Simulation summary

r2SCAN meta-GGA run on Ge1 Mg1 O5 Sn1 (space group Amm2) finished: ΔH_f = -2.04 eV per atom
DFT (PBE) run on C3 Ge3 Si5 Sn1 (space group P3m1) finished: ΔH_f = 0.37 eV per atom